WSe₂, recoiling W atom, 2H stacking, CN = 6 (Se), 150-atom cell, 0 K, cell parameters from r2SCAN+rVV10, launched about 3° from a bond line but away from the bonded atom, 42° off the nearest bond, 47° to c, miss distance 1.4 Å from the Se atom 3.9 Å in front, one MD trajectory, 24.8 eV PKA by RPBE on r2SCAN geometries (remark: not checked against measurements; run without spin, though a magnetic state lies lower) -> total formation energy of the relaxed residual defects 9.64 eV
amorphous In-Ga oxide (In:Ga = 1:2), O atom (bonded to 2 In and 1 Ga at 1.91 to 2.05 Å), defect-free, quenched sample 3 by LAK on r2SCAN geometries (remark: such values missed their lab check; a learned potential made the glass) -> C_Q(¹⁷O) 4.79 MHz
α-Al2O3 [R-3c], Ca on Al's site next to Ca on Al's site, charge -1, spin 1/2, about C1 symmetry by r2SCAN on HSE06 geometries -> sum of Al atomic spin populations -0.01 electrons, sum of Ca atomic spin populations 0.01 electrons, sum of O atomic spin populations 1.00 electrons
loss of H₂O from GeF₄(OH₂) to give GeF₄ in the gas phase by CCSD(T)//ωB97X-D3(BJ) (remark: not checked against measurements) -> energy required to break the bond at T = 0 K 0.25 eV
Ti substituting for Co at the coincidence interface of Si-terminated CoSi2(111) with Ru(0001), one solute atom per 0.86 nm², matched at 7:13 surface cells, rotated by 5.2°, Ru strained by 2% and 2% by GGA-PBEsol (remark: the same calculation in r2SCAN missed its lab check; an idealized interface, with no sites tried inside the Ru; the conductor would break within itself first) -> Δ(2γ_int) per solute atom in the Rice-Wang model, solute on the Ru fracture surface (negative = embrittling) 0.76 eV
Ru(tmm)(CO)3 adsorbed on Ru(10-15) precovered with 8.9 NH per nm², 1.69 nm² cell, tmm: trimethylenemethane by RPBE//rev-vdW-DF2 (remark: the same calculation in rev-vdW-DF2 missed its lab check on clean surfaces) -> E_ads (negative if bound) 1.32 eV
VC [Fm-3m, no. 225], B diffusing interstitially, highest saddle point along the three-dimensional migration path, B with 2 C in its first coordination shell by r²SCAN (remark: run without spin, though r2SCAN would give the crystal moments; rough, from a coarse k-mesh) -> defect relaxation volume 10.7 Å3
Ga-Zn-O in the amorphous phase (Ga:Zn at. ratio 5:1), O atom (bonded to 2 Ga and 1 Zn at 1.82 to 2.00 Å) (the higher in coupling of 2 such), undefected host, quenched structure no. 8 by LAK on r2SCAN geometries (remark: such values missed their lab check; a learned potential made the glass) -> C_Q(¹⁷O) 5.39 MHz
the first transition state in the aqueous cleavage of the Si-C bond of Si(OH)2-CH2 in the ring Si(OH)2CH2(SiH2CH2) (a cluster model of SiC or SiCO) by HF2⁻, 3 further explicit waters, etchant at 1 mol/L, associative path; at this point: Si-F forms by B3LYP-D4/C-PCM -> Si–C distance to the leaving group 1.890 Å, imag. freq. (abs. value) 145 cm-1, silicon–fluorine separation along the forming bond 2.231 Å, angle of the bond being formed to the leaving-group bond 86 deg
RuSi [Pm-3m, no. 221], Zn dopant on a Si site by PBEsol on r2SCAN geometries (remark: not checked against measurements; may not be converged with the cell's size) -> heat of solution of zinc (references: bulk Zn and bulk Si) 0.46 eV
In-Zn-O in the amorphous phase (In:Zn at. ratio 1:5), O atom (bonded to 1 In and 3 Zn; 2.31 Å from the defect) at an O vacancy with one H 2.3 Å away (charge -1; as H on metal; the missing O was bonded to 1 In and 4 Zn; the metals nearest to the vacant site are Zn at 1.5 Å, Zn at 1.7 Å, Zn at 2.0 Å, Zn at 2.4 Å and In at 2.4 Å) by HSE06 on r2SCAN geometries (remark: such values missed their lab check; a learned potential made the glass; it may ionize in a larger cell; metals trap two of the electrons, and in HSE06 such forms are almost never as stable as charge +1) -> C_Q(¹⁷O) 2.43 MHz
Ga₇AlAs₈ [F-43m, no. 216], Co dopant on a Ga site, ordered-alloy cell, site 4a, As coordination number 4, mean interatomic distance to these As atoms 2.46 Å by HSE (remark: this method missed its lab check) -> maximum stable charge state, q_max 0.00 e, lowest stable charge state q -1 e
HfZrO₄ [Pc, no. 7], complex of a La dopant on a Hf site and a F dopant on an O site, polar orthorhombic phase, Hf and Zr in alternate (001) planes, charge -1, spin 1/2, on the O site with 1 Hf and 2 Zr at a mean 2.11 Å, about C1 symmetry, nucleus: La with 7 O at 2.21 to 2.82 Å and 1 F at 2.44 Å, part of the defect, 3.83 Å from the atom with the most spin by HSE -> integrated spin magnetization in the atom's Voronoi volume 0.003 electrons, integrated d spin density inside the atomic PAW sphere 0.001 electrons, f-electron spin density integrated over the atomic PAW sphere 0.001 electrons
clean TiN(100), O atom (in C4H10AlO; bonded to C and Al, and to Ti of the surface) of the adsorbed product of the step AlMe2(OiPr) → AlMe(OiPr)* + Me*, adsorbed at an areal density of 0.86/nm² by r2SCAN ΔSCF on r2SCAN+rVV10 geometries (remark: not checked against measurements; the program warned about the relaxation's electronic state; the product may have lower forms; the hole is probably overscreened in this small cell) -> core-level O 1s binding-energy shift (relative to O bonded to C and Al in gaseous AlMe2(OiPr), after adding the adsorbate-free surface's work function) -1.57 eV, final-state (screening) part of the O 1s shift (relative to O bonded to C and Al in gaseous AlMe2(OiPr), after adding the adsorbate-free surface's work function) -2.01 eV
hexagonal La2O3 [P-3m1], Ge on La's site next to N on O's site, charge +1, spin 1/2, on the O site with 4 La at a mean 2.39 Å, about C1 symmetry, nucleus: La with 7 O at 2.34 to 2.88 Å and 1 N at 3.04 Å, 3.04 Å from the atom with the most spin by PBEsol on HSE06 geometries (remark: this charge is never the stable one; the isotropic part lacks core polarization) -> ¹³⁹La isotropic hyperfine coupling constant -13.0 MHz, lanthanum-139 axial hyperfine parameter b (with A∥ = a + 2b) -0.34 MHz
bare monoclinic HfO2(001), C atom (bonded to H, 2 C and Ru, and to Hf of the surface; one of 2 alike) of intact adsorbed Ru(EtCp)2, coverage 0.95 per nm² by PBEsol ΔSCF on r2SCAN+rVV10 geometries (remark: its lab check passed, but had no case like this; the surface is metastable, as it has a lower form; partly dissociated, with a bond stretched by over 18%; a bond of the surface opens) -> binding energy Eb of the carbon 1s level with respect to the vacuum level of the surface without adsorbates (calibrated to one measured line) 290.06 eV
Hf [P6₃/mmc, no. 194], Cl diffusing interstitially, direction of maximum diffusivity, lying in (001), in 1 bar HCl + 1 bar H₂, extrapolated from the dilute limit ignoring compound formation by r2SCAN + harmonic transition-state theory (remark: not checked against measurements) -> common logarithm of the permeability coefficient in atoms per metre per second at 100 °C -13.5, common logarithm of the permeability coefficient in atoms per metre per second at 400 °C 0.3, common logarithm of the permeability coefficient in atoms per metre per second at 800 °C 6.8
Y substituting for B in free-standing single-layer h-BN by HSE (remark: depends on the cell's size; not checked against measurements) -> formation energy for q = 0, from elemental hcp Y and α-B 2.93 eV
an O vacancy in amorphous In-Ga-Zn oxide (In:Ga:Zn = 3:1:1) by DD-PBE0 + transition-state theory with r2SCAN prefactors (remark: a learned potential made the glass; not checked against measurements) -> σ(Ea) of the defect diffusivity across samples, q = +2, T = 100–400 °C 0.29 eV
elementary step AlCl₃* → AlCl₂* + Cl* on Al₃Sc(111) (Al/Sc termination, Br precoverage 7.7 nm⁻²), periodic surface cell of 1.16 square nanometres by harmonic transition-state theory on optB88-vdW//rev-vdW-DF2 (remark: the same calculation in rev-vdW-DF2 missed its lab check on clean surfaces' barriers; the saddle has no imaginary mode on a rigid slab; may be too fast, as any rise to the separated fragments isn't counted) -> log10 kf(200 °C) in s⁻¹ -2.3, log10 kf(300 °C) in s⁻¹ 0.2, log10 kf(400 °C) in s⁻¹ 1.9, common logarithm of the reaction probability per surface collision from the gas phase at 300 °C, layer blocking not included -9.9
excess V atom in non-crystalline Ti₄₇N₃₃O₂₀, initially placed in the largest voids and relaxed, averaged over sites by r²SCAN (remark: not checked against measurements; a learned potential made the glass; an estimate, as the glass settled further at some sites) -> heat of solution relative to bulk V 0.21 eV
alpha-TeO2 [P41212], Bi on Te's site by DD-RSH-CAM (remark: this charge state isn't settled) -> r_min(Bi–O), charge state q = +3 2.10 Å, Bi dopant offset from the lattice site at q = +3 0.56 Å, r_min(Bi–O), charge state q = +2 2.26 Å, Bi dopant offset from the lattice site at q = +2 0.92 Å, r_min(Bi–O), charge state q = +1 2.09 Å, Bi dopant offset from the lattice site at q = +1 0.51 Å
Pt₂Si [I4/mmm, no. 139], free-standing 0.81 nm thick (112) film, 4-monolayer film, J ∥ [11-1], 300 K by r²SCAN (remark: not checked against measurements) -> ballistic conductance per unit width at E − EF = -0.2 eV 8.81 G₀/nm, ballistic conductance per unit width at E − EF = -0.1 eV 8.70 G₀/nm, ballistic conductance per unit width at E − EF = +0.1 eV 8.88 G₀/nm, ballistic conductance per unit width at E − EF = +0.2 eV 9.06 G₀/nm
amorphous InGaZnO_x (In/Ga/Zn molar ratio 4/1/1), O atom (bonded to 2 In, 1 Ga and 1 Zn; 3.68 Å from the defect) at an O vacancy with one H 4.1 Å away (charge -1; as H on metal; the missing O was bonded to 3 In and 1 Ga; the metals nearest to the vacant site are In at 1.6 Å, In at 1.7 Å, In at 2.5 Å, In at 3.3 Å and In at 3.4 Å) by HSE06 on r2SCAN geometries (remark: such values missed their lab check; a learned potential made the glass; it may ionize in a larger cell; metals trap two of the electrons, and in HSE06 such forms are almost never as stable as charge +1) -> C_Q(¹⁷O) 4.75 MHz
short-circuited Rh(111)/Hf₀.₅Zr₀.₅O₂(111)/Rh(111) capacitor with the film in the ferroelectric Pca2_1 phase, 6 cation planes thick, ordered alloy, fcc Rh strained to fit the film, abrupt single-domain model, polarization counted from cubic fluorite, with 1/2 O added for each outermost cation at its top interface, polarized toward the top interface, at the interface that the polarization points toward by r2SCAN+rVV10 (remark: not checked against measurements; the film reconstructed here) -> areal density of contacts between oxygen in the film and rhodium in the electrode 15.5 per nm², shortest contact distance between film O and electrode Rh atoms 1.98 Å, average O(film)–Rh(electrode) contact distance 2.13 Å, areal density of contacts between hafnium in the film and rhodium in the electrode 15.5 per nm², shortest contact distance between film Hf and electrode Rh atoms 2.89 Å, average Hf(film)–Rh(electrode) contact distance 3.47 Å
clean GaN(10-10), O atom (in C6O5W; bonded to C; 5.2 Å above the adsorbate-free surface's top heavy atom) of reacted W(CO)6 (split into C6O5W (on Ga and N) and O (on Ga)), adsorbed at an areal density of 1.01/nm² by r2SCAN on r2SCAN+rVV10 geometries (remark: other products may be lower; less sure, as electrons probably drifted into a level that the hole pulls down) -> Bader charge on O in the core-hole state, including the charge of the hole -0.67 e, Bader electrons gained by the adsorbate upon core-hole creation (overestimates the charge transfer) 0.39
hydroxylated wurtzite ZnO(10-10), with 3.0 terminal OH, 3.0 bridging OH and 3.0 H2O per nm², reaction O-H* + Si2Cl6 → O-Si(SiCl3)Cl2* + HCl (first ligand exchange; SiCl3 = trichlorosilyl), 1.34 nm² cell by RPBE//r2SCAN+rVV10 (remark: r2SCAN+rVV10 missed its lab check on barriers; a barrierless path may exist; a lower path may exist; a more strongly bound state lies off this path) -> forward reaction barrier from the adsorbed state 0.28 eV
amorphous In-Ga oxide (In:Ga = 2:1), O atom (of a hydroxyl; neighbours In at 2.11 Å (which has 5 O), Ga at 2.18 Å (5 O), In at 2.29 Å (5 O); H at 0.978 Å; 0.98 Å from the defect) at interstitial H (charge -1; as a hydroxyl; nearest metals Ga at 2.5 Å, In at 2.6 Å, In at 2.7 Å, Ga at 2.8 Å and In at 3.5 Å) by HSE06 on r2SCAN geometries (remark: such values missed their lab check; a learned potential made the glass; it may ionize in a larger cell; metals trap two of the electrons, and in HSE06 such forms are almost never as stable as charge +1) -> C_Q(¹⁷O) -5.96 MHz, quadrupolar asymmetry parameter ηQ 0.75
C [Fd-3m, no. 227], complex of S on a lattice site and N on a lattice site, charge +2, spin 1/2, about C3v symmetry, nucleus: C with 4 C at 1.52 to 1.55 Å, 4.26 Å from the atom with the most spin, mean of 3 alike by HSE -> principal ¹³C hyperfine coupling constant of smallest magnitude 13.5 MHz, ¹³C hyperfine tensor eigenvalue with the second-largest absolute value 13.7 MHz, largest-magnitude principal value of the ¹³C hyperfine tensor 20.2 MHz, core-polarization contribution to the ¹³C isotropic hyperfine coupling constant -1.59 MHz
Ca-Ge co-doped wurtzite GaN with 4.17% Ca and 4.17% Ge on the cation sites, stress-free, Ga₄₄Ca₂Ge₂N₄₈ SQS supercell, one configuration by HSE (remark: the same calculation in r2SCAN+rVV10 missed its lab check) -> in-plane optical dielectric constant (perpendicular to c) 5.12, high-frequency dielectric constant parallel to the c axis 5.24
a 6-atom Mn cluster on Al(111), lowest flat-lying form by r2SCAN+rVV10 -> min. d(Mn–Mn), intracluster 2.62 Å, shortest distance to a surface Al atom 2.60 Å, cluster-projected net spin moment, Hirshfeld scheme 0.5 Bohr magnetons, E_adh, frozen free-cluster reference (positive = bound) 10.11 eV
extra O atom at an interstitial site near the amorphous Al₂O₃/amorphous InGaZnO₄ interface, 4.1 Å into the amorphous InGaZnO4 from interface 2, bonded to 1 Ga + 1 O + 1 Zn at charge 0, bonded to 1 Al + 2 In + 1 Zn at charge -2 by HISS (remark: one site in one model; includes a wider rearrangement of the stack; not converged with the cell's size; its depth differs with its charge; the same calculation in HSE06 missed its lab check) -> effective Hubbard correlation energy U of the defect at charge -1 -0.88 eV